Simulation summary

r2SCAN+rVV10 gives Zn3(PO4)2 (zinc orthophosphate) (#2) an enthalpy of formation of -2.16 eV per atom. Experimentally, Zn3(PO4)2 (phase not stated) has a formation enthalpy of -2892 kJ/mol (298 K). r2SCAN+rVV10 gives Be1 Li2 S2 (#115) an enthalpy of formation of -1.28 eV per atom. r2SCAN+rVV10 predicts that NbO2Br (niobium dioxide bromide) (#11) has an enthalpy of formation of -2.37 eV per atom. r2SCAN+rVV10 predicts that Na1 Sb1 Se2 (#15) has an enthalpy of formation of -0.75 eV per atom. r²SCAN gives Li1 N2 Re1 (#194) an enthalpy of formation of -0.67 eV per atom. r²SCAN predicts that Cs1 F6 Ni1 Rb1 (#216) has an enthalpy of formation of -2.49 eV per atom. HSE06+D3 predicts that Te2 Tl2 Zn1 (#115) has an enthalpy of formation of -0.29 eV per atom. r²SCAN gives Pr2 Pt2 Th1 (#148) an enthalpy of formation of -1.01 eV per atom.